Simulation summary

orthorhombic dicopper tin trisulfide in Cmc21 (evaluated at temperature T = 300 K) was studied in r2SCAN, where its frequency below which heat is carried in 100 nm grains (50%) equals 51 cm-1 and its frequency below which heat is carried in 100 nm grains (90%) equals 96 cm-1.
Within r2SCAN+rVV10, monoclinic V3WSe8 in Cm (evaluated at temperature T = 600 K) is found to have a frequency below which heat is carried in 100 nm grains (50%) of 66 cm-1 and a frequency below which heat is carried in 100 nm grains (90%) of 116 cm-1.
hexagonal Na6WP4 in P63mc (evaluated at temperature T = 600 K) was studied in r2SCAN, where its frequency below which heat is carried in 100 nm grains (50%) equals 42 cm-1 and its frequency below which heat is carried in 100 nm grains (90%) equals 109 cm-1.
hexagonal indium monosulfide in P63/mmc (evaluated at temperature T = 600 K) was studied in r2SCAN+rVV10, where its frequency below which heat is carried in 100 nm grains (50%) equals 57 cm-1 and its frequency below which heat is carried in 100 nm grains (90%) equals 96 cm-1.